First-principles data

Compound; Symmetry; System; Theory; Result
Mo2Ta2C3 (001); C2/m; film thickness 5.2 Å; hybrid DFT (HSE06); near-Fermi-level density of states (DOS, window half-width ≈ 0.2 eV) 0.378 states/eV per atom
LaSrSi4; I-4m2; neutral interstitial Sr, 30-atom simulation cell; DFT (PBEsol); near-Fermi-level density of states (DOS, window half-width ≈ 0.4 eV) 0.415 states/eV per atom
YScInN3; P4/nmm; (100) surface, 8.3 Å film; DFT (PBEsol); electron work function 3.75 eV
Cs3InF4; R3m; -; DFT (PBEsol); ΔEf -2.42 eV per atom